When I<sub>2</sub>Li<sub>6</sub>OS (space group Fm-3m) is calculated with hybrid DFT (HSE06), the calculated band gap is 4.6 eV.

We ran HISS on AsCa<sub>2</sub>Mg<sub>2</sub>Sb<sub>3</sub>Sr<sub>2</sub> (space group Cm) and found that its calculated band gap is 1.6 eV.